Si(CH3)3(OH) adsorbed on Mo(110) by rev-vdW-DF2 -> adsorption-induced change in zero-point energy 0.01 eV, q$_{ads}$ (Bader) -0.05 e, ΔWF on adsorption, 1.12 nm² per adsorbate -0.98 eV, top harmonic vibrational frequency of the adsorbed species 3494 cm^-1
Mo$_2$N(001) slab (β phase, Mo/N termination) with NH$_3$ adsorbed by rev-vdW-DF2 (remark: the program warned about an electronic state) -> adsorption-induced change in zero-point energy 0.11 eV, q$_{ads}$ (Bader) 0.07 e, ΔWF on adsorption, 1.08 nm² per adsorbate -0.64 eV, top harmonic vibrational frequency of the adsorbed species 3435 cm^-1
Al(CH$_3$)$_3$* on Al/Sc-terminated Al$_3$Sc(111) by rev-vdW-DF2 -> adsorption-induced change in zero-point energy 0.02 eV, q$_{ads}$ (Bader) -0.31 e, ΔWF on adsorption, 1.16 nm² per adsorbate 0.07 eV, top harmonic vibrational frequency of the adsorbed species 3001 cm^-1
O$_2$* on Co/Si-terminated CoSi(100) by rev-vdW-DF2 (remark: some starts fell apart, so it may be short-lived) -> adsorption-induced change in zero-point energy 0.05 eV, q$_{ads}$ (Bader) -1.23 e, ΔWF on adsorption, 1.17 nm² per adsorbate 0.49 eV, top harmonic vibrational frequency of the adsorbed species 659 cm^-1
Rh(111) with adsorbed HCl by rev-vdW-DF2 -> adsorption-induced change in zero-point energy 0.02 eV, q$_{ads}$ (Bader) 0.06 e, ΔWF on adsorption, 1.01 nm² per adsorbate -0.41 eV, top harmonic vibrational frequency of the adsorbed species 2612 cm^-1
atomic Cl adsorbate/W(110) system by rev-vdW-DF2 -> adsorption-induced change in zero-point energy 0.03 eV, q$_{ads}$ (Bader) -0.59 e, ΔWF on adsorption, 1.14 nm² per adsorbate -0.11 eV, top harmonic vibrational frequency of the adsorbed species 244 cm^-1
HCN adspecies on the Si termination of tetragonal MoSi$_2$(112) by rev-vdW-DF2 (remark: the surface itself rearranges) -> adsorption-induced change in zero-point energy 0.09 eV, q$_{ads}$ (Bader) -2.10 e, ΔWF on adsorption, 1.24 nm² per adsorbate -0.13 eV, top harmonic vibrational frequency of the adsorbed species 3022 cm^-1
cyclic fragment cyclo[CH$_2$CH$_2$CH$_2$CH$_2$CH$_2$CH$_2$CHCH] on the Si-terminated IrSi(011) slab (cell axes b < a < c) by rev-vdW-DF2 -> adsorption-induced change in zero-point energy 0.01 eV, q$_{ads}$ (Bader) -0.67 e, ΔWF on adsorption, 1.57 nm² per adsorbate -0.36 eV, top harmonic vibrational frequency of the adsorbed species 2971 cm^-1
surface-bound TaCl$_3$ on silicon-terminated TaSi$_2$(10$\bar{1}$2) by rev-vdW-DF2 (remark: the surface itself rearranges) -> adsorption-induced change in zero-point energy 0.03 eV, q$_{ads}$ (Bader) -0.29 e, ΔWF on adsorption, 1.53 nm² per adsorbate 0.25 eV, top harmonic vibrational frequency of the adsorbed species 332 cm^-1
AlCl2F adsorbate on the Al/Rh-terminated RhAl(110) facet by rev-vdW-DF2 (remark: some starts fell apart, so it may be short-lived) -> adsorption-induced change in zero-point energy 0.02 eV, q$_{ads}$ (Bader) -0.20 e, ΔWF on adsorption, 1.01 nm² per adsorbate 0.71 eV, top harmonic vibrational frequency of the adsorbed species 544 cm^-1
Ni(CH2CHCH2)Cp adsorbed on Ni/Si-terminated NiSi(010) (axes b < a < c) by rev-vdW-DF2 -> adsorption-induced change in zero-point energy 0 eV, q$_{ads}$ (Bader) -0.67 e, ΔWF on adsorption, 1.16 nm² per adsorbate -0.93 eV, top harmonic vibrational frequency of the adsorbed species 3149 cm^-1
Al(EtCp) adsorbed on Al-terminated RuAl(100) by rev-vdW-DF2 -> adsorption-induced change in zero-point energy 0.03 eV, q$_{ads}$ (Bader) 0.83 e, ΔWF on adsorption, 1.07 nm² per adsorbate -0.58 eV, top harmonic vibrational frequency of the adsorbed species 3147 cm^-1
CH2NH adsorbed on Ru(10-15) by rev-vdW-DF2 -> adsorption-induced change in zero-point energy 0.07 eV, q$_{ads}$ (Bader) -0.34 e, ΔWF on adsorption, 1.35 nm² per adsorbate -0.31 eV, top harmonic vibrational frequency of the adsorbed species 3374 cm^-1
Al(C₅H₅)(N(CH$_3$)$_2$)2 adsorbed on the NiAl(110) slab with both Al and Ni in its terminating layer by rev-vdW-DF2 -> adsorption-induced change in zero-point energy 0.08 eV, q$_{ads}$ (Bader) -0.31 e, ΔWF on adsorption, 1.64 nm² per adsorbate -0.78 eV, top harmonic vibrational frequency of the adsorbed species 3160 cm^-1
IrI3 adsorbed on Al/Ir-terminated IrAl(110) by rev-vdW-DF2 (remark: some starts fell apart, so it may be short-lived) -> adsorption-induced change in zero-point energy 0.02 eV, q$_{ads}$ (Bader) -1.20 e, ΔWF on adsorption, 1.02 nm² per adsorbate -0.46 eV, top harmonic vibrational frequency of the adsorbed species 157 cm^-1
CH2CHNCH2 adsorbed on Si-terminated NiSi2(111) by rev-vdW-DF2 -> adsorption-induced change in zero-point energy 0.06 eV, q$_{ads}$ (Bader) -1.17 e, ΔWF on adsorption, 1.15 nm² per adsorbate -0.22 eV, top harmonic vibrational frequency of the adsorbed species 3044 cm^-1
Ir(111) with adsorbed C$_2$H$_6$ by rev-vdW-DF2 -> adsorption-induced change in zero-point energy -0.01 eV, q$_{ads}$ (Bader) 0.01 e, ΔWF on adsorption, 1.03 nm² per adsorbate -0.33 eV, top harmonic vibrational frequency of the adsorbed species 3014 cm^-1
cyclo[CH$_2$CH$_2$CH$_2$CH$_2$CH$_2$] ring adsorbed on the Si-terminated TiSi$_2$(111) surface (C54 structure) by rev-vdW-DF2 -> adsorption-induced change in zero-point energy 0 eV, q$_{ads}$ (Bader) -0.07 e, ΔWF on adsorption, 1.36 nm² per adsorbate -0.11 eV, top harmonic vibrational frequency of the adsorbed species 2992 cm^-1
CuI adsorbed on Al-terminated θ-CuAl2(001) by rev-vdW-DF2 -> adsorption-induced change in zero-point energy 0.02 eV, q$_{ads}$ (Bader) -1.16 e, ΔWF on adsorption, 1.46 nm² per adsorbate 0.32 eV, top harmonic vibrational frequency of the adsorbed species 211 cm^-1
Ni(111) with adsorbed CH$_2$C(OH)CHCO by rev-vdW-DF2 -> adsorption-induced change in zero-point energy -0.02 eV, q$_{ads}$ (Bader) -0.69 e, ΔWF on adsorption, 0.85 nm² per adsorbate -0.54 eV, top harmonic vibrational frequency of the adsorbed species 3558 cm^-1
Co(0001) with adsorbed CH$_3$CH$_2$CH$_3$ by rev-vdW-DF2 -> adsorption-induced change in zero-point energy -0.01 eV, q$_{ads}$ (Bader) -0.03 e, ΔWF on adsorption, 0.85 nm² per adsorbate -0.40 eV, top harmonic vibrational frequency of the adsorbed species 2996 cm^-1
surface-bound HBr on silicon-terminated Mo$_3$Si(110) by rev-vdW-DF2 (remark: some starts fell apart, so it may be short-lived) -> adsorption-induced change in zero-point energy 0.03 eV, q$_{ads}$ (Bader) 0.00 e, ΔWF on adsorption, 1.35 nm² per adsorbate -0.30 eV, top harmonic vibrational frequency of the adsorbed species 2293 cm^-1
Al(CH3)2Br adsorbed on Al-terminated Al3Ti(110) by rev-vdW-DF2 (remark: an adsorbate has partly split; some starts fell apart, so it may be short-lived) -> adsorption-induced change in zero-point energy 0 eV, q$_{ads}$ (Bader) -0.74 e, ΔWF on adsorption, 1.4 nm² per adsorbate 0.26 eV, top harmonic vibrational frequency of the adsorbed species 2989 cm^-1
surface-bound AlBr$_2$I on aluminum-terminated Al$_3$Ta(110) by rev-vdW-DF2 -> adsorption-induced change in zero-point energy 0.01 eV, q$_{ads}$ (Bader) -0.97 e, ΔWF on adsorption, 1.4 nm² per adsorbate 0.33 eV, top harmonic vibrational frequency of the adsorbed species 304 cm^-1